First-principles data

At the B1WC level, cristobalite-type AlPO4 [I-4] (-3% biaxial strain in the (001) plane) shows a calculated smallest direct gap of 7.638 eV, an energy relative to the unstrained cell of 3.971 meV/atom and a mean in-plane stress, positive in tension of -1.023 GPa.
At the vdW-DF2 level, Ti₃Rh₃Ni₂B [P6̄2m] shows a volume of 13.7 Å³/atom.
At the DD-r2SCANH level, SrCa₅P₃At₃ [Cm] (at 1.5 GPa) shows a calculated smallest direct gap of 3.163 eV.
At the HSE06 level, Zr2PdAl3 [R-3m] (+3% uniaxial strain along [1-100], other dimensions held) shows a density of states within about 0.2 eV of the Fermi level of 0.588 states/eV per atom, an energy relative to the unstrained cell of 11.26 meV/atom and a uniaxial stress, positive in tension of 6.775 GPa.